Computed values

Crystal	Symmetry	Theory	Real part of the dielectric function at 633 nm	Im(ε) at 633 nm
Nb13Rh3	Amm2	r²SCAN	-12	32
orthorhombic Ca2Ir5B4	Fmmm	r²SCAN	6.2	15
rhombohedral ordered ScHf0.25Zr0.75N2	R-3m	r²SCAN	-4.7	1.0
trigonal PtCuGa	P3m1	r²SCAN	-2.4	11
monoclinic BaAuGa11	C2/m	r²SCAN	-33	34
cubic La6Mg23Sb	Fm-3m	r²SCAN	-13	20
orthorhombic NiCu3	Imm2	r²SCAN	-11	19
monoclinic Sr2Pd6P	C2/m	r²SCAN	-0.93	15
monoclinic Pd3AuTe8	C2/m	r²SCAN+rVV10	-26	19
Cu5GaSi	Cmcm	r²SCAN	-11	20
cubic Cr3Rh	Pm-3n	r²SCAN	4.9	28
monoclinic In2GaF8	C2/m	r²SCAN	0.00	0.17
orthorhombic Ti3GaC	Cmcm	r²SCAN	5.0	19
tetragonal Ca2TaPt3Si4	P-4m2	r²SCAN	-0.80	19
hexagonal La3Pd13B2	P6/mmm	r²SCAN	-0.51	19
SrAuZnSn2	I-4m2	r²SCAN	7.3	19
C40 niobium disilicide	P6_222	r²SCAN	21	17
tetragonal Hf2WIn	P4/mmm	r²SCAN	13	19
Ag4Au4Te	I4/mmm	r²SCAN	-9.3	17
cubic AgPd5Se8	F-43m	r²SCAN	0.10	18
tetragonal La2Ni3CuGa4	P-4m2	r²SCAN	-7.3	14
hexagonal Hf6NbBi2	P-62m	r²SCAN	2.8	26
cubic Y2IrZn	Fm-3m	r²SCAN	0.07	5.5
Y3AgGa3	C2/m	r²SCAN	-2.6	14